DFT results

Q: What does PBEsol ΔSCF on r2SCAN+rVV10 geometries give for a surface Hf atom (bonded to 6 O, and to F of the adsorbate; 1.1 Å below the adsorbate-free surface's top heavy atom) beside intact adsorbed ClF3 on bare monoclinic HfO2(-111) (coverage 0.76 per nm²) (remark: its lab check passed, but had no case like this; its calibration, in a metal, may not carry over; at best metastable, as a reacted form is lower; less sure for a transition metal in a compound)?
A: The core-level Hf 4f7/2 binding energy (from the vacuum level of the adsorbate-free surface, calibrated to one measured line) is 21.50 eV.